Simulation summary

unsupported 8-cation-layer (111) slab cleaved from ferroelectric o-Hf₀.₅Zr₀.₅O₂ (Pca21), polar axis c, Hf and Zr in alternate planes, with 4 H2O taken up on each face and 1 × (H⁺ taken off on the positive face and H⁺ added on the negative face) per 45 Å² cell
functional: r²SCAN+rVV10
remark: not checked against measurements
mean cation–O bond length for 3-coordinate O on the negatively polarized surface: 2.12 Å
average Bader charge of 3-fold cation-coordinated oxygen at the negatively polarized surface: -1.32 e
mean cation–O bond length for 4-coordinate O on the negatively polarized surface: 2.17 Å
average Bader charge of 4-fold cation-coordinated oxygen at the negatively polarized surface: -1.34 e
d_avg(OH–cation) for 1-coordinate OH at the negative polar surface: 2.19 Å
mean Bader charge on OH bonded to 1 cation at the negative polar face: -0.69 e

a free-standing (111) film of 5 cation layers cut from cubic P-43m ZrO2, at -1.5% biaxial strain, bare, held to its symmetry
functional: r²SCAN+rVV10
remark: not checked against measurements; keeps its phase only while its symmetry is held
average metal–oxygen bond distance for O bonded to 3 cations at the positively poled surface: 2.21 Å
⟨q_Bader⟩ of O_3c at the positive polar surface: -1.34 e
average metal–oxygen bond distance for O bonded to 4 cations at the positively poled surface: 2.19 Å
⟨q_Bader⟩ of O_4c at the positive polar surface: -1.35 e

a free-standing (111) film of 2 cation layers cut from rhombohedral (R3) HfO2, indexed on a 5.1 × 5.1 × 5.1 Å cell, bare, faces named by its polarization as cut
functional: r²SCAN+rVV10
remark: not checked against measurements; the film left that phase as it relaxed, and what it became depends on the search
average metal–oxygen bond distance for O bonded to 3 cations at the positively poled surface: 2.20 Å
⟨q_Bader⟩ of O_3c at the positive polar surface: -1.35 e
average metal–oxygen bond distance for O bonded to 4 cations at the positively poled surface: 2.16 Å
⟨q_Bader⟩ of O_4c at the positive polar surface: -1.33 e